| Crystal | Method | Remark | Result |
|---|---|---|---|
| Fe on free-standing 1L h-BN with an H-passivated single-ring hexavacancy, one H on each of its 6 edge atoms | r2SCAN+rVV10 | this method missed its lab check; a lower path may be missing | relative energy of the permeation transition state (reference: isolated atom) 0.27 eV; transition-state energy of through-layer migration, bulk iron as reference 5.15 eV; ETS for penetration vs. adatom on the pristine sheet 0.66 eV |
| single nitrogen atom on a perfect, unsupported hexagonal SiO₂ double layer | RPBE-D3(0) on r2SCAN+rVV10 geometries | r2SCAN+rVV10 missed the one such barrier measured; partly strain, at r2SCAN+rVV10's lattice constant | transition-state energy ETS for penetration (isolated-atom reference) 0.36 eV; energy relative to ½ N2 (at the transition state for passing through) 5.40 eV |
| single V adatom on a free-standing pristine 1H-MoSe₂ monolayer | rev-vdW-DF2 on r2SCAN+rVV10 geometries | the same calculation in r2SCAN+rVV10 missed its lab check; the top is a crossing of two electronic states | relative energy of the permeation transition state (reference: isolated atom) -1.25 eV |
| one ruthenium atom on an unsupported 1H-WS₂ monolayer with a pair of sulfur vacancies stacked directly above one another in the two faces | HSE06+rVV10 on r2SCAN+rVV10 geometries | the same calculation in r2SCAN+rVV10 missed its lab check; the saddle is unconfirmed | relative energy of the permeation transition state (reference: isolated atom) -0.86 eV; ETS for penetration vs. adatom on the pristine sheet 1.36 eV |